Simulation summary

Task: estimate the r²SCAN result for hexagonal C4 Cr8 Ga1 Ge3 in P6̄m2, #187.
Answer: enthalpy of formation -0.06 eV/atom

Q: What does r2SCAN+rVV10 give for monoclinic Ni1 Sn1 Te3 in P2₁/m, #11?
A: The enthalpy of formation is -0.22 eV/atom.

Q: What does r²SCAN give for the (010) face of orthorhombic Ca1 Cs2 Te2 in Ibam, #72?
A: The specific surface energy is 0.13 J/m2.

Task: estimate the r2SCAN+U result for triclinic Hf2 O5 Ti1 in P1̄, #2.
Answer: V/N 12.6 Å³ per atom

Q: What does r2SCAN+rVV10 give for monoclinic Co1 Ru2 S6 in P2₁/c, #14?
A: The ρ_calc is 5.75 g/cm³, the ΔE vs. competing phases is 24 meV per atom, the energy of cohesion is 4.73 eV/atom and the electronic density of states at the Fermi level N(E_F) is 0.23 per eV per atom.

Task: estimate the r2SCAN+U result for CoGaGeO5 in P2/m.
Answer: enthalpy of formation -1.74 eV/atom

Task: estimate the r²SCAN result for MgInZrN3 in P3m1.
Answer: enthalpy of formation -1.03 eV/atom

Task: estimate the r2SCAN+rVV10 result for orthorhombic Pd1 S6 Ta1 Y2 in Pnma, #62.
Answer: computed lowest direct bandgap 0.22 eV

Q: What does r²SCAN give for monoclinic Au1 Ga1 Hf1 O3 in P2₁/c, #14?
A: The ρ_calc is 10.01 g/cm³, the ΔE vs. competing phases is 73 meV per atom, the energy of cohesion is 5.96 eV/atom and the electronic density of states at the Fermi level N(E_F) is 0.03 per eV per atom.

Q: What does HSE give for orthorhombic Be1 Cs1 S3 V1 in Cmcm, #63?
A: The computed electronic band gap is 2.07 eV.

Q: What does r²SCAN give for trigonal Mg1 Ni5 Sc1 in P3m1, #156 (remark: the magnetic order is undecided)?
A: The maximum local magnetic moment is 0.50 Bohr magnetons, the spontaneous magnetization is 0.15 T, the magnitude of the spin polarization at the Fermi level is 28 % and the energy by which FM order is favored over the best competing order is -1 meV per magnetic atom.

Task: estimate the r2SCAN+U+rVV10 result for beta-AgVO3 in Cm (no spin).
Answer: ρ_calc 5.62 g/cm³
In experiments on AgVO3 (orthorhombic), the density is 5200 kg/m³, or 5.2 g/cm³.

Task: estimate the r²SCAN result for monoclinic Ga1 In1 N4 Zn3 in Pm, #6.
Answer: magnetization M 0.00 Bohr magnetons per atom

Q: What does PBEsol+DMFT at 600 K with a fixed double counting, paramagnetic give for hexagonal Co4 Cr1 Si4 Ti3 in P6̄2m, #189?
A: The E_g (DMFT, paramagnetic) is 0.0 eV, the DMFT instantaneous local magnetic moment is 2.96 Bohr magnetons and the long-lived local magnetic moment (DMFT) is 2.42 Bohr magnetons.

Q: What does r²SCAN give for cubic Cu1 Nb6 Ni1 in Pm3̄, #200?
A: The modulus of rigidity is 78 GPa and the Young's modulus is 206 GPa.

Q: What does r2SCAN+rVV10 give for Bi2IrVTe6 in P-1?
A: The ρ_calc is 7.80 g/cm³, the ΔE vs. competing phases is 75 meV per atom, the energy of cohesion is 3.56 eV/atom and the electronic density of states at the Fermi level N(E_F) is 0.26 per eV per atom.